cubic Ir (Fm-3m), freestanding (110) thin film (t = 0.68 nm), 5 atomic layers, with 9.5 N atoms/nm² adsorbed in an ordered layer on the top face
functional: RPBE on rescaled r2SCAN geometries
remark: not checked against measurements
adsorption energy per N atom (against ½ N2, negative if bound, without zero-point energy): 0.91 eV

tetragonal MoSi2 (I4/mmm), freestanding (110) thin film (t = 1.81 nm), 8 atomic layers, with 5.6 N atoms/nm² adsorbed in an ordered layer on the top face
functional: PBEsol on rescaled r2SCAN geometries
remark: not checked against measurements
adsorption energy per N atom (against ½ N2, negative if bound, without zero-point energy): -0.64 eV

CoSi2 (Fm-3m), free-standing 1.84 nm thick (111) film, 18 atomic layers, both faces Si-terminated and cut 0.77 Å above the next Co layer, with 8.2 N atoms/nm² adsorbed in an ordered layer on the top face
functional: PBEsol on rescaled r2SCAN geometries
remark: not checked against measurements
adsorption energy per N atom (against ½ N2, negative if bound, without zero-point energy): 0.98 eV

NiAl (Pm-3m), free-standing 1.82 nm thick (110) film, 9 atomic layers, with 8.6 N atoms/nm² adsorbed in an ordered layer on the top face
functional: RPBE on rescaled r2SCAN geometries
remark: not checked against measurements
adsorption energy per N atom (against ½ N2, negative if bound, without zero-point energy): 0.65 eV